Calculations on the reaction GeH3Cl(g) → GeH3* + Cl* (dissociative adsorption) at two neighbouring rebonded atoms at a step's foot (bare Si and bare Si) on Si(001)-(2×1) with SB steps having rebonded edges and H passivation away from the reaction site (in-plane supercell area 4.73 nm²) with transition-state theory on r2SCAN+rVV10 (remark: this method missed its lab check on barriers; a lower path may exist) yield a log10 of the rate constant in s⁻¹ from the adsorbed state at 800 °C of 11.9 and a log10 of the rate constant in s⁻¹ from the adsorbed state at 1000 °C of 12.0.